Computed values

PBEsol on r²SCAN+rVV10 geometries run on slab model of the orthorhombic Pbcn ZrO2 (100) surface (free-standing, 6 cation layers), indexed with a = 5.0 Å, b = 5.6 Å, c = 5.2 Å, no adsorbates (remark: not checked against measurements; the Pbcn crystal isn't quite a minimum; it may have no barrier to the lower form; only metastable) finished: surface energy per unit area (mean of both faces) = 1.9 J/m^2, energy with respect to the bulk monoclinic (P21/c) phase = 738.6 meV per cation, magnitude of the vacuum-level step across the film = 0.05 eV
PBEsol on r²SCAN+rVV10 geometries run on free-standing HfO2 slab (parent phase: monoclinic P21/c, orientation: (110), cation layers: 8), 1 HF(ads) per side per cell, cell area 38 Å² (remark: not checked against measurements) finished: surface energy per unit area (mean of both faces, relative to the crystal and free HF at 0 K) = 0.5 J/m^2, ΔE vs. bulk m-phase (P21/c) and free HF at 0 K = 155.2 meV per cation, total-energy change on adsorption per HF added to the pristine slab (negative if stabilizing) = -2.375 eV
PBEsol run on molybdenum (Mo) (space group No. 229), (855) slab, unreconstructed (211) vicinal (remark: not checked against measurements) finished: surface energy per unit area = 3.4 J/m^2; vs lab value: Mo (Im-3m): mean surface energy = 1.96 J/m² (solid at melting point)
one-shot HSE06 on r²SCAN+rVV10 orbitals and geometries run on a free-standing (-111) film of 5 cation layers cut from monoclinic (P21/c) Hf0.5Zr0.5O2, Hf and Zr in alternate planes, with 1 HCl taken up on each face per 44 Å² cell (remark: not checked against measurements) finished: surface energy per unit area (mean of both faces, relative to the crystal and free HCl at 0 K) = 0.4 J/m^2, ΔE vs. bulk m-phase (P21/c) and free HCl at 0 K = 118.3 meV per cation, total-energy change on adsorption per HCl added to the pristine slab (negative if stabilizing) = -1.787 eV
LDA on r²SCAN+rVV10 geometries run on a free-standing (101) film of 6 cation layers cut from rutile (P42/mnm) SnO2, with 3 HF taken up on each face per 27 Å² cell (remark: not checked against measurements) finished: surface energy per unit area (mean of both faces, relative to the crystal and free HF at 0 K) = -1.4 J/m^2, energy above the bulk rutile polymorph (P42/mnm) plus free HF at 0 K = -382.0 meV per cation, total-energy change on adsorption per HF added to the pristine slab (negative if stabilizing) = -1.782 eV
HSE06 on r²SCAN+rVV10 geometries run on a free-standing (100) film of 6 cation layers cut from brookite (Pbca) TiO2, indexed on a 9.2 × 5.4 × 5.1 Å cell, with 1 × (O added as a peroxide) on each face per 28 Å² cell (remark: not checked against measurements) finished: surface energy per unit area (mean of both faces, relative to the crystal and free O2 at 0 K) = 1.4 J/m^2, E_ads per O bound as peroxide (vs. bare film + O2, negative if favorable) = 0.656 eV, magnitude of the vacuum-level step across the film = 0.01 eV, ionization potential change ΔI compared with the bare slab (bulk valence band top to vacuum level, both faces averaged) = 0.12 eV
RPBE//rev-vdW-DF2 run on hafnium monosilicide (HfSi) (space group No. 62), (011) slab, outer planes as cut: Si2/Si2/Hf2/Hf2 at depths of 0.0/0.7/1.5/2.2 Å, axes: 6.9 × 3.8 × 5.2 Å (remark: not checked against measurements) finished: surface energy per unit area (at mid-range chemical potentials) = 1.8 J/m^2
PBEsol on r²SCAN+rVV10 geometries run on (010)-oriented freestanding β-Ga2O3 (C2/m) film 10 cation layers thick, indexed in a 12.2 × 3.0 × 5.8 Å basis, double-sided H2O adsorption, 7 per side per 69 Å² cell (remark: the same calculation in r2SCAN+rVV10 missed its lab check) finished: surface energy per unit area (mean of both faces, relative to the crystal and free H2O at 0 K) = -0.6 J/m^2, total-energy change on adsorption per H2O added to the pristine slab (negative if stabilizing) = -1.190 eV
PBEsol on r²SCAN+rVV10 geometries run on unsupported ultrathin film of alpha-phase Al2O3 (corundum, R-3c) consisting of 6 cation layers parallel to (11-20), indexed in a 4.8 × 4.8 × 13.0 Å basis, double-sided HCl adsorption, 2 per side per 36 Å² cell (remark: not checked against measurements) finished: surface energy per unit area (mean of both faces, relative to the crystal and free HCl at 0 K) = 0.6 J/m^2, formation energy from bulk corundum (α, R-3c) and free HCl molecules at 0 K = 104.2 meV per cation, total-energy change on adsorption per HCl added to the pristine slab (negative if stabilizing) = -1.766 eV